First-principles data

Task: estimate the RPBE on rescaled rev-vdW-DF2 geometries result for outward diffusion of F at the Al-terminated NiAl(100) surface (the most weakly bound atom of an adsorbed layer of 10.6 F atoms/nm² (7 per cell), with the others left on the surface, from its most stable site up to 2.15 Å deep to that on the surface) (remark: not checked against measurements; the saddle leads to a state with a displaced host atom; not the effective barrier, as the route passes a lower minimum that would trap the atom).
Answer: transition-state energy relative to the initial state, excluding zero-point energy 0.06 eV

Q: What does rev-vdW-DF2 give for P diffusion into the Si-terminated C54-TiSi2(111) surface (axes a < b < c, 1.5 P atoms/nm², from its most stable site up to 2.15 Å deep to that 2.15 to 4.3 Å deep) (remark: not checked against measurements; the clean surface is partly reconstructed; a host atom moved far off its site; metastable, as a structure with a displaced host atom lies over 1 eV lower; the saddle leads to a state with a displaced host atom; not the effective barrier, as the route passes a lower minimum that would trap the atom)?
A: The transition-state energy relative to the initial state, excluding zero-point energy is 1.18 eV.

Q: What does RPBE on rescaled rev-vdW-DF2 geometries give for Cl migration toward the Si-terminated (011) face of IrSi from below (cell convention b < a < c, Cl, 1.3 nm⁻², most stable site with depth d ≤ 2.15 Å → most stable site on the surface) (remark: not checked against measurements; a host atom moved far off its site; metastable, as a structure with a displaced host atom lies over 1 eV lower; a whole plane shifted sideways, so it may depend on the slab's size; a lower minimum on the inner side makes the barrier from there higher; the saddle leads to a state with a displaced host atom; not the effective barrier, as the route passes a lower minimum that would trap the atom)?
A: The transition-state energy relative to the initial state, excluding zero-point energy is 0.38 eV.

Task: estimate the rev-vdW-DF2 result for outward diffusion of F at the Si-terminated hexagonal MoSi2(10-11) surface (1.4 F atoms/nm², from its most stable site 2.15 to 4.3 Å deep to that up to 2.15 Å deep) (remark: not checked against measurements; metastable, as a structure with a displaced host atom lies lower; the saddle leads to a state with a displaced host atom; not the effective barrier, as the route passes a lower minimum that would trap the atom).
Answer: transition-state energy relative to the initial state, excluding zero-point energy 0.53 eV

Task: estimate the RPBE on rescaled rev-vdW-DF2 geometries result for diffusion of subsurface B toward the Co/Si-terminated CoSi(100) surface (boron at 1.3 atoms per nm², moving from its lowest energy minimum at depths of 2.15 to 4.3 Å to its lowest at depths up to 2.15 Å) (remark: not checked against measurements; metastable, as a structure with a displaced host atom lies lower; the saddle leads to a state with a displaced host atom; not the effective barrier, as the route passes a lower minimum that would trap the atom).
Answer: transition-state energy relative to the initial state, excluding zero-point energy 0.13 eV

Task: estimate the rev-vdW-DF2 result for out-diffusion of P at the tetragonal WSi2(112) surface with Si termination (absorbed P (up to 2.15 Å deep) to adsorbed, each in its lowest-energy site, 1.2 atoms/nm²) (remark: not checked against measurements; a host atom moved far off its site; metastable, as a structure with a displaced host atom lies over 1 eV lower; the saddle leads to a state with a displaced host atom; not the effective barrier, as the route passes a lower minimum that would trap the atom).
Answer: transition-state energy relative to the initial state, excluding zero-point energy 0.11 eV